First-principles data

rhombohedral YOF in R-3m, Pt on Y's site by DD-RSH-CAM -> distance between Pt and its nearest neighbor O in the -3 charge state 2.01 Å, Δr(Pt) from the lattice site, q = -3 1.17 Å